First-principles data

BaYNiO<sub>4</sub> in P2<sub>1</sub>/m | r2SCAN+U | density: 5.94 g/cm^3 | formation energy with respect to competing phases: 141 meV per atom
Pd<sub>3</sub>AgH<sub>4</sub> in Fm-3m | r²SCAN | formation enthalpy: -0.1 eV per atom